SCAN+rVV10 run on Pd2Mo (space group Immm, no. 71), keeping the TiPd2 lattice finished: density of states within about 0.2 eV of the Fermi level = 0.706 states/eV per atom, mean Fermi velocity = 3.612 10⁵ m/s
rVV10 run on Zn4Te3O (space group P-43m, no. 215) (remark: doubtful) finished: density of states within about 0.2 eV of the Fermi level = 0.313 states/eV per atom
r2SCAN run on AlW2 (space group I4/mmm, no. 139), keeping the V2Al lattice finished: density of states within about 0.2 eV of the Fermi level = 0.775 states/eV per atom, mean Fermi velocity = 3.606 10⁵ m/s
HSE06 run on Ti3Ge4Si2 (space group C222) finished: density of states within about 0.2 eV of the Fermi level = 0.343 states/eV per atom